Compound & Symmetry & System & Method & Result \\
\hline
Fe13Sn3 & #221 & in the unit cell of Fe13Ge3 & DFT-PBEsol & average distance from each atom to its closest neighbor 2.381 Å; ⟨d⟩ from the Sn site to its 8 NNs 2.479 Å \\
ordered PdGe0.25Si0.75 & #146 & in the unit cell of Co4GeSi3 & DFT-PBE & average distance from each atom to its closest neighbor 2.376 Å; ⟨d⟩ from the Pd site to its 13 NNs 2.571 Å \\